First-principles data

[BEEF-vdW on rev-vdW-DF2 geometries] bare Al(111), ordered monolayer of the thiol C4H10S (R-SH → RS* + ½ H2, R = butyl), 4.84 molecules per nm², 1 per cell (remark: not checked against measurements): work function of the uncoated surface = 4.32 eV